DFT results

At the r2SCAN+rVV10 level, the Mn_3 cluster on W(110) with a 1/2 ML (2×1) O overlayer in threefold hollows (lowest form found, including any reaction with the surface) (remark: it reacts with the surface, and a lower structure may well be missing) shows a shortest Mn-Mn bond length in the cluster of 2.66 Å, a shortest interatomic distance to O in the surface of 1.85 Å, a cluster charge by Bader (QTAIM) partitioning of 2.76 e, a Hirshfeld-partitioned net spin moment on the supported cluster of 3.6 μ_B and an E_adh (vs. isolated cluster at its as-adsorbed geometry, positive if bound) of 7.68 eV.

At the PBE0-D3(BJ) on r2SCAN+rVV10 geometries level, the reaction Si-N + HCl → Si-Cl + H-N of one molecule with one Si-N bond in amorphous Si46N32C26H28 (SiCN:H, [H] = 21 at.%) (at one 1.71 Å bond picked for a low transition state and as typical, with the attacked Si bonded to 1 H and 3 N, and the leaving N to 1 H and 2 Si at angles of 92° and 131° to the bond) (remark: the glass is a bond-switching model; this glass's gap and easiest reactions may be those of defects; the highest of 2 saddles; the attacked bond doesn't fully break) shows a calculated HOMO–LUMO gap of the transition-state cell at Γ of 3.31 eV.

According to PBEsol on HSE06 geometries, a Br-for-O substitution (BrO) in monoclinic HfO2 (space group P21/c) (charge +2, spin 1/2, on the O site with 3 Hf at a mean 2.08 Å, about C1 symmetry, nucleus: O with 3 Hf at 2.12 to 2.30 Å and 1 Br at 2.34 Å, with the most spin) (remark: this charge is never the stable one) has a ¹⁷O isotropic hyperfine coupling constant of -29.1 MHz, an anisotropic ¹⁷O hyperfine coupling constant b (A∥ = a + 2b) of -69.1 MHz, a ¹⁷O CQ of -6.25 MHz and a ∫(ρ↑ − ρ↓) dV over the atom's Voronoi cell of 0.437 electrons.

At the HSE06 level, interstitial H in amorphous Ga-Sn oxide (Ga:Sn = 1:1) (remark: a learned potential made the glass; not checked against measurements; the RPA puts such levels lower in energy; some of its traps are shallow in r2SCAN, and may ionise in a larger cell) shows a standard deviation of the (+1/-1) charge transition level over sites of 0.18 eV and a spread (1σ) of the +1/-1 defect transition level over sites, once any downhill hop has occurred in each charge state of 0.18 eV.

At the transition-state theory on HSE06-D3(BJ)//r2SCAN+rVV10 with a ωB97M-V cluster correction level, the reaction (O)2Si(OEt)2* + H2O → (O)2Si(OH)(OEt)* + EtOH (co-reactant's ligand exchange; following O-H* + Si(OEt)4 → O-Si(OEt)3* + EtOH and then O-H* + O-Si(OEt)3* → (O)2Si(OEt)2* + EtOH; the grafted Si is bonded to two O of the surface) on a-SiO2 (4.1 OH/nm²) (1.45 nm² cell) (remark: r2SCAN+rVV10 missed its lab check on barriers; one patch of a glass that a learned potential made) shows a log10 of the reaction rate per free site (s⁻¹) from the gas phase at 1 Torr and 100 °C of -10.9, a log10 of the reaction rate per free site (s⁻¹) from the gas phase at 1 Torr and 200 °C of -8.5, a log10 of the reaction rate per free site (s⁻¹) from the gas phase at 1 Torr and 300 °C of -7.0, a log10 of the reaction rate per free site (s⁻¹) from the gas phase at 1 Torr and 400 °C of -5.8, a common logarithm of the rate coefficient in s⁻¹ for reaction from the adsorbed state at T = 100 °C of -6.5 and a common logarithm of the rate coefficient in s⁻¹ for reaction from the adsorbed state at T = 200 °C of -3.0.

At the PBEsol on r2SCAN geometries level, Ta on Si's site in RuSi (space group Pm-3m) (remark: not checked against measurements; may not be converged with the cell's size) shows a dissolution energy of Ta with elemental bulk Ta and Si as reference states of 1.12 eV.

According to HSE06 on r2SCAN geometries, an O atom (bonded to 1 In and 2 Ga; 3.83 Å from the defect) at an O vacancy (charge +2; the missing O was bonded to 1 In and 2 Ga; nearest metals Ga at 1.7 Å, Ga at 2.0 Å, In at 2.5 Å, Ga at 3.0 Å and Ga at 3.0 Å) in amorphous In-Ga oxide (In:Ga = 1:2) (remark: such values missed their lab check; a learned potential made the glass) has a ¹⁷O quadrupolar coupling constant C_Q of 5.08 MHz.

According to r2SCAN, vacancy-mediated Ga diffusion in AlTi2C (space group P63/mmc) (on Al's site, paired with a vacancy of Al) has a Bader charge of Ga in the lowest-energy configuration of -1.21 e, a magnetic moment of the gallium atom in the minimum-energy configuration of 0 μ_B, a defect relaxation volume in the ground state of -1.0 Å³, a shortest Ga-Ti distance in the lowest-energy state of 2.85 Å and a shortest Ga-Al distance in the lowest-energy state of 3.05 Å.

At the optB88-vdW//rev-vdW-DF2 level, Ni(cyclo[CCHCHCHCH])Cp adsorbed on Al-terminated Ni2Al3(10-11) (remark: the same calculation in rev-vdW-DF2 missed its lab check) shows a formation energy relative to Ni(s), CH4(g) and H2(g) of 8.91 eV.

According to RPBE//rev-vdW-DF2, the reaction AlBrI* → AlI* + Br* on Al-terminated D023-ZrAl3(110) (remark: this method puts whole depositions too far uphill) has an energy change of the surface reaction, each species adsorbed on its own of 0.02 eV.

At the r2SCAN on HSE06 geometries level, Ti on Hf's site in HfSiO4 (space group I41/amd) (charge -1, spin 1/2, about D2d symmetry, nucleus: O with 1 Si at 1.63 Å and 2 Hf at 2.11 to 2.25 Å, 4.35 Å from the atom with the most spin, mean of 8 alike) shows a ∫(ρ↑ − ρ↓) dV over the atom's Voronoi cell of 0.000 electrons.

According to r2SCAN, an O atom (bonded to 1 Ga and 3 Zn at 1.87 to 2.10 Å) in amorphous In-Ga-Zn oxide (In:Ga:Zn = 1:1:4) (defect-free, quenched sample 5) (remark: such values missed their lab check; a learned potential made the glass; the sign means little, as η is near 1) has a ¹⁷O quadrupolar coupling constant C_Q of -1.82 MHz and a quadrupolar asymmetry of 0.91.

At the r2SCAN level, Zn2SnO4 (P4122) with Ti on 12.5% of the Sn sites (1.5×10²¹ cm⁻³) (periodic array of neutral dopants, at the undoped r2SCAN lattice, no spin-orbit coupling) (remark: the same calculation in HSE06 missed its lab check; other states lie between the host-like edges) shows a calculated doping-induced change in the separation of the host-like conduction and valence band edges of 0.169 eV.

According to TASK, As on Ga's site near the interface of Al2O3 on As-terminated In0.5Ga0.5As(001) (5.4 Å into the In0.5Ga0.5As from interface 2, the lower As-terminated (001) face of In0.5Ga0.5As against Al2O3, at a site bonded to 4 As) (remark: one site in one model; the same calculation in HSE06 missed its lab check) has a (+1/0) charge transition level above the VBM of In0.5Ga0.5As of 0.20 eV.

According to transition-state theory on HSE06//r2SCAN+rVV10 with r2SCAN+rVV10's prefactor, a single Os adatom on bare MgO(100) (remark: the same calculation in r2SCAN+rVV10 missed its lab check on barriers; functionals disagree on its spin) has a single-path hopping rate in the most favorable direction at 25 °C of 200 s⁻¹, a single-path hopping rate in the most favorable direction at 100 °C of 17000 s⁻¹, a single-path hopping rate in the most favorable direction at 250 °C of 2.6e+06 s⁻¹ and a single-path hopping rate in the most favorable direction at 400 °C of 4.2e+07 s⁻¹.

According to r2SCAN + transition-state theory, O vacancy in amorphous In–Si–O with a cation ratio In:Si of 5:1 (mean over sites) (remark: a learned potential made the glass; not checked against measurements) has a log10 vacancy hopping rate [s⁻¹], lowest-Ea jump, charge +2, 100 °C of 4.0, a log10 vacancy hopping rate [s⁻¹], lowest-Ea jump, charge +2, 250 °C of 6.6 and a log10 vacancy hopping rate [s⁻¹], lowest-Ea jump, charge +2, 400 °C of 8.1.